When the reaction O-[C3H9Si]* + Ru(acac)2(CO)2 → O-Ru(acac)(CO)2* + [C3H9Si]acac (Ru(acac)2(CO)2 = bis(acetylacetonato)dicarbonylruthenium) at a full inhibitor layer of (dimethylamino)trimethylsilane (bound by SiMe3(NMe2) + H* → SiC3H9* + C2H7N; 0.7 per nm²) on methylated amorphous SiO2 with 2.8 Si-CH3/nm² and 1.4 OH/nm² (model of SiOCH) (1.45 nm² slab cell, gas phase at 10 Pa) is calculated with transition-state theory on optB88-vdW//r2SCAN+rVV10 (remark: not checked against measurements; one patch of a glass that a learned potential made; the slab may have a lower form; with estimated vibrations), the log10 of the net rate per site in s⁻¹ at 150 °C, for this reaction in the absence of competing ones is -29.5, the log10 of the net rate per site in s⁻¹ at 250 °C, for this reaction in the absence of competing ones is -24.4 and the log10 of the net rate per site in s⁻¹ at 350 °C, for this reaction in the absence of competing ones is -21.0.